DFT results

formula; space group; system; method; remark; work function [eV]
ordered GaTe0.5S0.5; -; Si on the Ga site (next to 1 Ga, 1 S and 2 Te) in a sheet, 1 out of 16; r2SCAN+SOC; doubtful; 3.6
(10-11) Pt2Ag3 surface; R-3m, #166; t_film = 9.6 Å; optB88-vdW; -; 5.0
(110) MgZrCo surface; Cmcm, #63; t_film = 12.4 Å; vdW-DF-cx; -; 2.3
Ni7In3; C2/m; (010) surface, 5.7 Å film; DFT (PBEsol); -; 4.6
(11-20) Sc2NS surface; P63/mmc, #194; t_film = 8.3 Å; DFT (r2SCAN); -; 2.9
Ag3Al5; P4/mmm; (110) surface, 6.1 Å film; DFT (r2SCAN); doubtful; 4.3
(10-11) Ta2Nb2C3 surface; R-3m, #166; t_film = 10.7 Å; HISS; doubtful: the cells may differ in a second way, such as a distortion that only some of them made, so their differences needn't come from the stated change; 4.5
CaLaCo4Ge4; P4/mmm; (101) surface, 7.4 Å film; DFT (PBEsol); -; 4.3
(100) LaNi9In2 surface; P4/mbm, #127; t_film = 4.1 Å; optPBE-vdW; -; 4.8
Au3Sn2Bi2; C2/m; (110) surface, 12.1 Å film; DFT (r2SCAN); -; 4.5
Ti4Fe5Ga; P4/mmm; (101) surface, 8.6 Å film; DFT (r2SCAN); doubtful; 3.8
(100) Mg3Ge2 surface; P43212, #96; t_film = 5.3 Å; DFT (PBEsol); -; 3.9
Ba2PtPd; P21/m; (100) surface, 11.4 Å film; DFT (r2SCAN); -; 2.6
(110) V2WFe surface; Fm-3m, #225; t_film = 10.4 Å; DFT (PBEsol); -; 4.8
(100) YRhPO surface; P4/nmm, #129; t_film = 3.9 Å; DFT-LDA; -; 4.7
(11-20) ScAgGe surface; P-6m2, #187; t_film = 10.8 Å; vdW-DF-cx; -; 4.0
Au2Ag8In; C2/m; (100) surface, 14.2 Å film; AM05; -; 4.4
(010) Sr6GeN2 surface; C2/m, #12; t_film = 7.9 Å; optB88-vdW; -; 2.4
(010) Y3GaSe2 surface; Immm, #71; t_film = 5.7 Å; r2SCAN+rVV10; doubtful; 3.3
Mg4CuZn; I422; (100) surface, 6.5 Å film; HSE12s; -; 3.4
MgGa; P-6m2; (11-20) surface, 7.9 Å film; HSE12; -; 3.1
(111) Cs2BiF6 surface; Fm-3m, #225; t_film = 5.4 Å; DFT (PBEsol); -; 5.5
TiNb2Cu; P4mm; (110) surface, 4.6 Å film; BEEF-vdW; -; 4.4
FePbO3; R-3, #148; sheet, 1 layer thick; r2SCAN+rVV10; -; 4.0
(001) CaCu2In surface; Pmma, #51; t_film = 7.2 Å; DFT (r2SCAN); -; 3.7
VRu3; P63/mmc; (0001) surface, 6.3 Å film; mBEEF; -; 4.7
(001) IrRh surface; Pmmn, #59; t_film = 10.8 Å; DFT (r2SCAN); -; 4.4
(10-10) PtAgBi2 surface; P-3m1, #164; t_film = 3.8 Å; DFT (r2SCAN); doubtful; 4.4
WCu4Al3; -; (110) film, ~8 Å thick, outermost Al replaced by Ir; DFT (r2SCAN); -; 4.8
(100) Mg2Si surface; P4/nmm, #129; t_film = 8.3 Å; BLYP; -; 2.9
(100) Ti4Al surface; Imma, #74; t_film = 6.6 Å; rev-vdW-DF2; -; 4.2
(100) La2Ni2Zn surface; Immm, #71; t_film = 4.3 Å; hybrid DFT (HSE06); -; 2.8